Relaxed structures from a DFT study of Mg on Hf's site near the interface of amorphous HfO2 on amorphous InGaZn4O7

They can include metastable forms and reference structures, such as a clean host or a free molecule. Learned potentials proposed many of the starting structures, and made any amorphous part.

A periodic cell (Ga11Hf39In11MgO157Zn44, charge +1, net moment 1 μB), relaxed in r2SCAN:
263
Lattice="11 0 0 0 11 0 0 0 26.5684" pbc="T T T"
O 4.379 8.622 0.139
O 10.946 7.128 0.537
O 2.943 6.488 0.659
In 1.474 2.509 0.843
O 9.72 9.506 0.841
O 6.768 8.979 0.91
Zn 0.174 10.78 1.044
Zn 7.336 7.118 1.111
O 6.173 5.557 1.319
Zn 5.895 1.803 1.436
O 1.294 4.474 1.479
Zn 2.86 8.373 1.459
O 1.852 9.958 1.548
O 5.16 10.989 1.517
In 7.993 10.519 1.57
O 10.859 1.574 2.011
Zn 4.418 6.013 1.965
Zn 3.324 0.063 2.167
Zn 10.165 7.932 2.168
O 7.799 1.448 2.295
O 2.625 1.865 2.478
Zn 5.542 9.154 2.505
O 5.392 3.252 2.585
O 8.895 4.129 2.676
Zn 6.921 4.372 2.7
Ga 9.3 2.365 2.762
O 8.423 7.262 2.779
O 4.253 7.803 2.87
Zn 1.464 5.167 3.233
O 3.446 5.426 3.616
O 0.107 6.501 3.646
O 7.053 9.964 3.575
Zn 0.983 1.84 3.712
In 3.732 3.216 3.748
O 10.262 9.168 3.899
O 4.001 10.57 4.009
In 9.041 5.713 4.121
Zn 5.795 0.235 4.387
Zn 8.206 8.683 4.444
O 9.958 1.876 4.503
O 1.716 3.52 4.457
O 7.087 4.882 4.63
Ga 3.645 7.061 4.58
O 2.195 8.338 4.58
Zn 10.142 10.937 4.693
Ga 0.404 7.946 4.761
O 5.031 2.055 5.035
O 1.269 0.292 5.087
Ga 2.738 10.026 5.157
Zn 6.365 3.361 5.473
O 8.268 7.196 5.675
O 5.048 7.374 5.725
Zn 1.034 4.673 5.94
O 10.038 4.952 5.865
Zn 9.554 3.06 6.095
Zn 6.525 6.136 6.108
O 8.895 10.399 6.084
O 2.355 6.068 6.305
O 6.011 10.843 6.396
Ga 1.174 1.342 6.639
O 0.078 7.923 6.566
O 7.764 2.419 6.737
Zn 5.371 8.98 6.75
Zn 4.674 1.308 6.772
Ga 7.696 0.503 6.926
O 0.439 2.978 6.947
O 5.343 4.485 6.887
O 3.313 9.492 6.867
In 9.456 6.554 7.329
Zn 10.186 9.555 7.33
O 2.849 1.131 7.391
Zn 3.702 5.279 7.48
Zn 1.983 7.63 7.543
O 0.108 0.275 7.712
O 7.607 5.532 7.994
In 6.585 3.647 8.422
O 6.348 8.329 8.371
Ga 2.671 10.446 8.429
O 5.223 2.013 8.526
O 7.725 0.263 8.741
Zn 0.62 3.852 8.748
O 9.396 8.384 8.727
O 10.645 5.526 8.75
O 1.49 9.06 8.821
O 2.589 4.129 8.906
O 3.504 6.871 8.864
Zn 3.312 2.348 9.216
Ga 0.235 0.902 9.448
Zn 4.627 8.339 9.449
Zn 5.793 0.512 9.574
O 4.218 10.246 9.558
In 6.725 6.448 9.65
O 2.046 0.753 9.809
In 7.715 9.329 9.789
O 10.685 2.561 9.883
O 5.35 4.865 10.058
In 10.938 8.9 10.247
Zn 8.306 1.345 10.426
O 7.371 3.088 10.413
O 10.121 10.836 10.397
In 3.299 5.477 10.452
Ga 10.281 5.867 10.496
O 8.423 6.078 10.912
O 6.021 8.009 10.894
O 0.547 7.086 11.025
O 4.018 2.094 11.086
O 6.925 10.972 11.084
Zn 5.574 3.308 11.367
In 3.336 10.983 11.443
O 8.93 8.822 11.492
Zn 8.441 4.207 11.644
O 10.443 4.505 11.745
Zn 10.809 2.569 11.872
O 1.634 9.75 11.861
O 2.32 4.547 12.11
O 3.717 6.874 12.115
Zn 2.045 7.889 12.098
Zn 9.379 10.575 12.241
O 9.096 1.551 12.315
Zn 2.684 2.61 12.482
Zn 8.275 7.356 12.553
Ga 5.138 7.986 12.61
O 4.699 9.832 12.609
Zn 6.427 10.786 12.937
O 1.015 1.719 13.097
Zn 0.63 5.324 13.13
O 5.217 3.991 13.179
O 6.514 7.031 13.449
O 3.725 0.954 13.493
Zn 1.02 10.805 13.483
O 8.224 4.056 13.575
Zn 3.562 5.057 13.58
O 1.36 7.128 13.741
O 6.59 1.587 13.806
Ga 8.337 2.227 13.906
O 9.503 6.638 13.895
O 10.214 9.947 13.882
Zn 6.545 5.081 13.988
Zn 10.699 8.076 14.302
O 7.176 9.565 14.272
O 3.049 3.056 14.399
Hf 4.908 2.288 14.748
O 0.019 4.263 14.662
O 4.48 8.273 14.668
Zn 4.055 10.284 14.672
O 2.074 9.856 14.873
Mg 1.224 2.783 15.108
O 9.36 1.431 15.224
Hf 9.356 5.154 15.293
Hf 2.59 7.682 15.304
O 3.155 5.766 15.353
Hf 8.731 10.297 15.377
Hf 6.539 7.814 15.539
O 7.284 5.869 15.633
O 4.768 0.675 16.014
O 5.163 3.796 16.051
O 0.658 7.96 16.137
O 8.449 8.33 16.146
O 8.212 3.692 16.21
O 1.11 1.117 16.412
O 7.513 0.445 16.535
O 10.243 9.962 16.64
Hf 1.253 10.039 16.811
O 1.897 3.526 16.885
O 5.342 6.568 16.982
O 5.87 9.098 17.006
Hf 3.435 4.745 17.121
O 9.796 5.993 17.082
O 2.934 8.751 17.072
Hf 8.716 2.016 17.246
Hf 6.648 4.718 17.381
Hf 10.094 7.943 17.498
O 2.012 0.851 17.597
Hf 5.829 0.07 17.671
O 10.232 3.545 18.085
Hf 4.466 7.932 18.175
O 10.171 1.031 18.322
Hf 0.871 2.48 18.414
O 7.266 2.903 18.354
O 2.966 6.29 18.35
O 4.904 4.302 18.506
O 0.488 9.277 18.615
O 7.685 5.88 18.736
O 8.803 8.684 18.932
O 4.676 9.905 18.95
O 7.486 0.35 18.992
O 5.055 1.519 19.183
Hf 9.556 5.165 19.21
O 0.165 6.731 19.224
O 2.273 3.83 19.327
Hf 9.319 10.651 19.588
O 5.616 7.447 19.823
Hf 4.181 3.292 20.098
Hf 1.786 5.699 20.118
Hf 7.203 2.047 20.348
Hf 7.646 7.717 20.298
O 0.632 2.032 20.438
O 8.637 3.678 20.41
Hf 1.114 8.884 20.443
O 2.363 10.467 20.443
Hf 4.367 0.014 20.561
O 2.7 7.614 20.659
O 10.925 4.691 20.765
O 8.968 1.164 20.861
O 8.943 6.426 20.964
O 10.846 10.396 21.032
O 5.883 3.457 21.123
O 3.365 1.719 21.203
O 3.577 5.075 21.206
O 8.316 9.546 21.273
O 6.163 0.544 21.422
Hf 10.038 2.78 21.553
Hf 4.677 7.367 21.671
Hf 1.584 0.822 21.819
O 4.677 9.464 21.87
O 10.941 8.005 22.037
O 6.682 8.011 22.157
O 1.379 5.946 22.32
Hf 10.178 5.921 22.511
O 5.755 5.904 22.645
O 7.811 2.542 22.677
Hf 6.553 10.06 22.727
Hf 9.855 9.875 22.825
O 10.839 1.196 22.922
O 1.708 3.247 22.909
O 1.666 9.733 22.9
Hf 6.528 4.084 23.004
Hf 2.926 4.686 23.145
O 10.281 3.957 23.212
O 3.558 7.274 23.358
Hf 1.529 7.73 23.438
O 8.26 5.492 23.473
O 4.6 3.505 23.638
O 8.264 10.888 23.556
O 2.373 1.013 23.759
O 8.831 8.265 23.758
Hf 7.088 7.096 24.098
O 5.707 0.603 24.223
Hf 0.517 2.491 24.488
O 10.948 6.739 24.461
O 6.031 8.902 24.505
Hf 7.747 1.514 24.654
O 10.801 9.669 24.676
Hf 4.057 1.898 24.858
Zn 9.119 4.149 24.921
O 2.441 5.68 24.864
Hf 1.841 10.453 24.948
O 7.169 3.578 24.995
O 9.537 2.094 25.104
O 2.154 8.443 25.246
O 5.586 6.122 25.255
Hf 3.894 7.17 25.474
O 2.373 2.928 25.568
Hf 9.845 8.116 25.632
O 10.963 4.12 25.743
O 3.642 0.036 25.76
O 8.18 7.034 25.906
O 0.818 0.873 26.03
Hf 5.541 10.192 26.074
O 7.272 0.392 26.307
Zn 5.896 4.41 26.283
O 5.088 2.613 26.388
Hf 1.085 5.643 26.42

A periodic cell (Ga11Hf39In11MgO157Zn44, charge +2), relaxed in r2SCAN:
263
Lattice="11 0 0 0 11 0 0 0 26.5684" pbc="T T T"
O 4.378 8.627 0.162
O 10.941 7.122 0.543
O 2.937 6.495 0.682
In 1.437 2.509 0.849
O 6.745 8.956 0.943
O 9.709 9.495 0.852
Zn 0.162 10.772 1.044
Zn 7.339 7.106 1.125
O 6.175 5.545 1.325
Zn 5.921 1.79 1.429
O 1.279 4.472 1.482
Zn 2.859 8.365 1.498
O 1.861 9.963 1.508
O 5.172 10.983 1.512
In 7.99 10.496 1.599
O 10.844 1.56 2.018
Zn 4.418 6.013 1.984
Zn 3.325 0.067 2.148
Zn 10.158 7.922 2.176
O 7.789 1.439 2.299
O 2.62 1.859 2.468
Zn 5.523 9.14 2.545
O 5.388 3.246 2.556
O 8.884 4.121 2.679
Zn 6.918 4.363 2.713
Ga 9.29 2.355 2.778
O 8.414 7.254 2.781
O 4.242 7.786 2.899
Zn 1.462 5.164 3.232
O 3.451 5.401 3.613
O 0.105 6.503 3.637
O 7.05 9.954 3.582
Zn 0.98 1.833 3.714
In 3.726 3.207 3.743
O 10.254 9.165 3.898
O 4.007 10.559 3.985
In 9.045 5.712 4.124
Zn 5.794 0.239 4.387
O 1.711 3.515 4.447
O 9.955 1.87 4.511
Zn 8.216 8.712 4.5
O 7.083 4.87 4.624
Ga 3.612 7.018 4.635
O 2.191 8.341 4.562
Zn 10.156 10.933 4.711
Ga 0.404 7.948 4.755
O 5.033 2.058 5.018
O 1.274 0.289 5.082
Ga 2.746 10.021 5.147
Zn 6.381 3.344 5.492
O 8.261 7.181 5.671
O 5.059 7.365 5.722
Zn 1.049 4.68 5.931
O 10.049 4.957 5.86
Zn 9.569 3.063 6.108
Zn 6.527 6.126 6.116
O 8.889 10.361 6.074
O 2.396 6.087 6.252
O 6.013 10.847 6.383
Ga 1.179 1.349 6.635
O 0.085 7.915 6.559
O 7.774 2.411 6.727
Zn 5.374 8.978 6.741
Zn 4.677 1.309 6.765
Ga 7.705 0.493 6.918
O 0.459 2.994 6.938
O 5.352 4.491 6.875
O 3.319 9.487 6.856
In 9.467 6.557 7.334
Zn 10.217 9.559 7.345
O 2.854 1.125 7.375
Zn 3.711 5.288 7.487
Zn 1.996 7.649 7.535
O 0.071 0.315 7.693
O 7.613 5.527 7.971
In 6.583 3.648 8.429
O 6.356 8.33 8.35
Ga 2.682 10.452 8.428
O 5.22 2.017 8.515
O 7.723 0.266 8.732
Zn 0.628 3.858 8.747
O 10.652 5.529 8.749
O 9.402 8.382 8.721
O 3.488 6.881 8.849
O 1.46 9.093 8.784
O 2.599 4.141 8.878
Zn 3.307 2.357 9.218
Ga 0.24 0.913 9.441
Zn 4.636 8.337 9.431
Zn 5.792 0.515 9.568
In 6.747 6.444 9.633
O 4.222 10.245 9.553
O 2.053 0.76 9.798
In 7.72 9.332 9.777
O 10.705 2.575 9.887
O 5.352 4.875 10.025
In 10.943 8.911 10.254
Zn 8.303 1.359 10.415
O 7.378 3.107 10.408
In 3.297 5.473 10.448
O 10.116 10.844 10.376
Ga 10.295 5.875 10.498
O 8.434 6.085 10.906
O 6.04 7.994 10.864
O 0.568 7.095 11.008
O 4.019 2.125 11.074
O 6.927 10.978 11.074
Zn 5.579 3.328 11.361
O 8.931 8.828 11.482
In 3.349 10.996 11.454
Zn 8.45 4.222 11.654
O 10.451 4.522 11.757
Zn 10.835 2.587 11.873
O 1.628 9.767 11.856
O 2.325 4.531 12.101
O 3.71 6.871 12.093
Zn 2.054 7.908 12.093
Zn 9.367 10.595 12.213
O 9.099 1.577 12.292
Zn 8.267 7.364 12.547
Zn 2.736 2.599 12.56
Ga 5.15 7.961 12.564
O 4.707 9.776 12.565
Zn 6.392 10.801 12.92
O 1.017 1.76 13.13
Zn 0.658 5.323 13.132
O 5.224 4.006 13.161
O 3.733 0.951 13.44
O 6.499 7.027 13.445
Zn 1.016 10.844 13.476
O 8.237 4.083 13.591
Zn 3.556 5.062 13.598
O 1.353 7.147 13.731
O 6.576 1.601 13.789
Ga 8.317 2.248 13.871
O 9.483 6.677 13.913
O 10.203 9.979 13.852
Zn 6.542 5.075 14.013
Zn 10.698 8.114 14.26
O 7.149 9.573 14.253
O 3.05 3.2 14.441
Zn 4.05 10.312 14.586
Hf 4.86 2.291 14.715
O 0.031 4.32 14.696
O 4.465 8.311 14.692
O 2.065 9.893 14.876
Mg 1.252 2.85 15.136
O 9.33 1.461 15.2
Hf 9.367 5.202 15.316
Hf 2.568 7.733 15.299
Hf 8.701 10.339 15.329
O 3.168 5.839 15.361
Hf 6.507 7.831 15.521
O 7.285 5.899 15.646
O 4.748 0.686 15.997
O 5.199 3.806 16.034
O 0.627 8.005 16.123
O 8.421 8.374 16.135
O 8.239 3.744 16.243
O 1.108 1.165 16.431
O 7.5 0.464 16.527
O 10.22 10.023 16.58
Hf 1.23 10.077 16.804
O 1.912 3.566 16.944
O 5.332 6.557 16.992
O 5.852 9.098 17
Hf 3.471 4.769 17.078
O 9.812 6.041 17.137
O 2.881 8.747 17.11
Hf 8.721 2.03 17.211
Hf 6.646 4.718 17.378
Hf 10.025 8.018 17.438
Hf 5.813 0.067 17.649
O 2.007 0.871 17.612
O 10.243 3.574 18.105
Hf 4.447 7.93 18.171
O 10.145 1.056 18.326
O 7.248 2.868 18.329
Hf 0.869 2.493 18.44
O 2.983 6.26 18.379
O 4.895 4.274 18.505
O 0.365 9.368 18.595
O 7.675 5.87 18.771
O 8.771 8.671 18.936
O 4.665 9.897 18.938
O 7.47 0.297 18.989
O 5.051 1.502 19.194
Hf 9.55 5.169 19.233
O 2.254 3.786 19.419
O 0.257 6.844 19.364
Hf 9.329 10.637 19.568
O 5.605 7.443 19.822
Hf 4.172 3.258 20.091
Hf 1.824 5.686 20.138
Hf 7.186 2.004 20.293
Hf 7.633 7.689 20.294
O 8.62 3.654 20.392
Hf 1.043 8.776 20.369
O 2.341 10.385 20.43
O 0.602 1.992 20.459
Hf 4.34 10.972 20.556
O 2.704 7.612 20.69
O 10.912 4.686 20.776
O 8.944 1.133 20.859
O 8.939 6.411 20.993
O 10.842 10.341 21.034
O 5.884 3.404 21.13
O 3.332 1.669 21.195
O 3.628 5.099 21.213
O 8.307 9.525 21.287
O 6.151 0.521 21.418
Hf 10.007 2.748 21.553
Hf 4.672 7.342 21.662
Hf 1.562 0.738 21.793
O 4.673 9.439 21.882
O 10.94 7.989 22.06
O 6.677 7.984 22.16
O 1.394 5.937 22.332
Hf 10.212 5.908 22.508
O 7.869 2.533 22.712
O 5.789 5.876 22.658
Hf 6.562 10.036 22.7
Hf 9.855 9.84 22.823
O 10.84 1.179 22.929
O 1.663 9.741 22.941
O 1.758 3.298 22.97
Hf 6.533 4.047 22.977
O 10.314 3.93 23.211
Hf 2.985 4.732 23.162
O 3.569 7.218 23.368
Hf 1.548 7.735 23.43
O 8.286 5.447 23.52
O 4.627 3.494 23.645
O 8.266 10.857 23.572
O 2.356 1.019 23.761
O 8.837 8.225 23.758
Hf 7.087 7.08 24.102
O 5.72 0.605 24.23
Hf 0.561 2.484 24.469
O 10.977 6.73 24.473
O 6.036 8.886 24.51
Hf 7.742 1.467 24.662
O 10.792 9.655 24.693
Hf 4.045 1.885 24.837
Zn 9.127 4.099 24.883
O 2.474 5.652 24.907
O 7.166 3.546 25.007
Hf 1.832 10.446 24.961
O 9.534 2.118 25.113
O 2.174 8.435 25.242
O 5.589 6.116 25.274
Hf 3.893 7.164 25.498
O 2.406 2.891 25.608
Hf 9.851 8.1 25.635
O 10.988 4.098 25.738
O 3.651 0.033 25.75
O 8.162 7.045 25.923
O 0.799 0.873 26.028
Hf 5.54 10.18 26.064
O 7.285 0.355 26.319
Zn 5.905 4.415 26.279
O 5.145 2.606 26.376
Hf 1.084 5.639 26.422

A periodic cell (Ga11Hf39In11MgO157Zn44), relaxed in r2SCAN:
263
Lattice="11 0 0 0 11 0 0 0 26.5684" pbc="T T T"
O 4.421 8.604 0.106
O 2.969 6.473 0.626
O 10.978 7.114 0.563
In 1.492 2.534 0.811
O 6.794 8.979 0.904
O 9.728 9.497 0.9
Zn 0.154 10.805 1.018
Zn 7.342 7.113 1.106
O 6.172 5.556 1.314
Zn 5.894 1.803 1.425
O 1.31 4.493 1.446
Zn 2.858 8.378 1.364
O 1.865 9.975 1.444
O 5.173 10.983 1.522
In 8 10.529 1.578
Zn 4.41 6.007 1.944
O 10.852 1.599 1.997
Zn 3.323 0.066 2.133
Zn 10.167 7.925 2.184
O 7.788 1.458 2.309
O 2.616 1.869 2.462
Zn 5.547 9.164 2.471
O 5.37 3.256 2.577
O 8.875 4.139 2.689
Zn 6.9 4.37 2.703
Ga 9.292 2.377 2.756
O 8.414 7.267 2.788
O 4.244 7.827 2.822
Zn 1.448 5.186 3.202
O 3.43 5.459 3.615
O 7.038 9.971 3.575
Zn 0.971 1.851 3.691
In 3.709 3.232 3.736
O 0.091 6.505 3.665
O 10.249 9.173 3.926
O 3.965 10.584 3.999
In 9.006 5.723 4.132
Zn 5.764 0.237 4.373
O 1.691 3.542 4.435
Zn 8.188 8.693 4.441
O 9.945 1.886 4.499
Ga 3.658 7.122 4.515
O 7.043 4.898 4.632
O 2.181 8.351 4.589
Zn 10.115 10.949 4.698
Ga 0.39 7.948 4.783
O 4.999 2.07 5.026
O 1.247 0.311 5.08
Ga 2.714 10.047 5.165
Zn 6.326 3.377 5.485
O 8.222 7.213 5.681
O 5.011 7.408 5.717
Zn 0.984 4.683 5.923
O 9.986 4.964 5.875
Zn 9.514 3.066 6.087
Zn 6.478 6.156 6.108
O 8.858 10.43 6.088
O 2.26 6.069 6.371
O 5.977 10.855 6.386
Ga 1.14 1.357 6.632
O 0.029 7.944 6.58
O 7.726 2.442 6.73
Zn 4.631 1.305 6.753
Zn 5.316 9.002 6.777
Ga 7.652 0.531 6.928
O 0.402 2.991 6.931
O 5.289 4.522 6.888
O 3.282 9.541 6.881
In 9.401 6.578 7.337
Zn 10.134 9.578 7.335
O 2.812 1.167 7.395
Zn 3.647 5.31 7.486
Zn 1.91 7.623 7.588
O 0.082 0.285 7.705
O 7.543 5.57 8.003
In 6.516 3.692 8.439
O 6.282 8.364 8.403
O 5.192 2.037 8.485
Ga 2.624 10.471 8.455
O 7.686 0.297 8.745
Zn 0.569 3.889 8.722
O 9.338 8.412 8.732
O 10.602 5.566 8.75
O 1.448 9.075 8.839
O 2.533 4.16 8.928
O 3.464 6.904 8.895
Zn 3.267 2.372 9.178
Ga 0.195 0.928 9.439
Zn 4.57 8.38 9.511
Zn 5.718 0.568 9.595
O 4.166 10.282 9.584
In 6.658 6.495 9.662
O 2 0.79 9.812
O 10.62 2.592 9.828
In 7.656 9.369 9.813
O 5.29 4.91 10.085
In 10.879 8.918 10.252
Zn 8.212 1.404 10.394
O 7.285 3.151 10.422
O 10.103 10.851 10.395
In 3.241 5.495 10.468
Ga 10.232 5.91 10.496
O 8.376 6.142 10.892
O 5.985 8.045 10.942
O 4.006 2.134 11.015
O 0.524 7.112 11.022
O 6.856 0.01 11.083
Zn 5.5 3.367 11.427
In 3.325 0.078 11.493
O 8.873 8.864 11.505
Zn 8.352 4.296 11.648
O 10.377 4.549 11.74
Zn 10.728 2.622 11.803
O 1.637 9.819 11.883
O 3.692 6.908 12.115
Zn 2.03 7.963 12.086
O 9.013 1.615 12.224
O 2.27 4.573 12.184
Zn 9.346 10.639 12.227
Zn 2.674 2.685 12.469
Zn 8.19 7.385 12.565
O 4.644 9.884 12.643
Ga 5.105 8.043 12.68
Zn 6.372 10.82 12.948
O 0.963 1.782 13.015
Zn 0.558 5.409 13.139
O 4.939 3.998 13.235
O 3.623 1.214 13.473
O 8.057 4.112 13.547
Zn 3.494 5.36 13.547
O 6.443 6.981 13.496
Zn 1.014 10.84 13.496
O 1.382 7.205 13.724
O 6.469 1.633 13.777
Ga 8.199 2.281 13.809
O 9.517 6.672 13.816
O 10.221 9.972 13.829
Zn 6.366 4.987 14.184
O 7.149 9.564 14.245
Zn 10.7 8.118 14.268
O 10.966 4.301 14.638
Zn 4.03 10.384 14.648
O 4.451 8.339 14.66
Hf 4.772 2.275 14.785
Mg 0.762 2.554 14.885
O 9.318 1.401 14.955
O 2.065 10.096 14.997
O 2.729 2.832 15.301
Hf 9.359 5.273 15.311
Hf 8.736 10.288 15.328
O 3.084 5.869 15.365
Hf 2.543 7.829 15.38
Hf 6.539 7.803 15.545
O 7.325 5.871 15.713
O 5.339 3.908 15.933
O 4.876 0.676 16.003
O 8.412 3.67 16.145
O 0.623 7.997 16.074
O 8.497 8.319 16.081
O 0.416 1.509 16.48
O 7.718 0.46 16.617
O 10.224 10.063 16.64
O 2.529 3.309 16.689
O 5.22 6.634 16.877
Hf 9.177 1.981 17.032
O 5.957 9.116 17.002
Hf 1.247 10.445 16.95
Hf 3.714 4.967 17.123
O 9.88 6.042 17.102
O 2.909 8.831 17.128
Hf 6.862 4.499 17.404
Hf 10.146 8.035 17.453
Hf 5.979 0.096 17.687
O 10.421 3.558 18.064
O 2.164 0.648 18.183
O 7.509 2.721 18.246
Hf 4.495 8.036 18.159
Hf 1.054 2.285 18.369
O 3.084 6.362 18.423
O 10.163 1.014 18.546
O 5.098 4.284 18.472
O 0.459 9.34 18.598
O 7.762 5.748 18.712
O 8.819 8.617 18.934
O 4.746 9.945 18.925
O 2.396 3.869 19.039
O 7.444 0.149 19.135
O 5.187 1.53 19.17
Hf 9.681 5.118 19.162
O 0.305 6.793 19.274
Hf 9.324 10.582 19.64
O 5.663 7.451 19.802
Hf 4.244 3.239 20.017
Hf 1.865 5.663 20.098
Hf 7.274 1.993 20.287
Hf 7.695 7.667 20.305
O 8.727 3.619 20.365
Hf 1.11 8.796 20.395
Hf 4.41 0.005 20.544
O 0.716 2.005 20.453
O 2.451 10.306 20.627
O 0.014 4.669 20.734
O 2.725 7.552 20.742
O 8.979 1.102 20.938
O 9.003 6.368 20.937
O 3.388 1.706 21.121
O 5.943 3.424 21.063
O 10.905 10.331 21.051
O 3.558 4.908 21.183
O 8.381 9.483 21.324
O 6.177 0.55 21.456
Hf 10.106 2.719 21.505
Hf 4.724 7.388 21.663
Hf 1.627 0.764 21.819
O 4.766 9.448 21.85
O 10.99 7.933 22.04
O 6.741 7.97 22.165
O 1.435 5.873 22.336
Hf 10.233 5.875 22.474
O 5.754 5.874 22.609
O 7.828 2.527 22.698
Hf 6.641 10.039 22.698
O 10.878 1.125 22.941
O 1.716 3.134 22.88
Hf 9.958 9.86 22.88
Hf 6.541 4.053 22.963
O 1.545 9.695 23.024
Hf 2.929 4.569 23.126
O 10.315 3.909 23.175
O 8.302 5.477 23.447
O 3.635 7.355 23.373
Hf 1.594 7.669 23.431
O 4.636 3.441 23.604
O 8.325 10.869 23.57
O 2.461 0.92 23.75
O 8.898 8.24 23.784
Hf 7.147 7.076 24.096
O 5.746 0.585 24.243
Hf 0.518 2.457 24.48
O 0.004 6.716 24.487
O 6.109 8.897 24.496
Hf 7.771 1.506 24.63
Hf 4.088 1.85 24.848
O 2.499 5.667 24.812
O 10.766 9.721 24.812
Zn 9.139 4.137 24.881
O 7.186 3.576 24.983
Hf 1.854 10.411 24.998
O 9.555 2.093 25.115
O 5.637 6.104 25.238
O 2.152 8.392 25.275
Hf 3.95 7.146 25.444
O 2.399 2.925 25.512
O 10.995 4.118 25.713
Hf 9.881 8.097 25.654
O 3.678 0.016 25.788
O 8.208 7.014 25.922
O 0.847 0.901 26.035
Hf 5.587 10.182 26.049
O 7.295 0.401 26.318
Zn 5.923 4.394 26.269
O 5.092 2.612 26.387
Hf 1.112 5.659 26.362
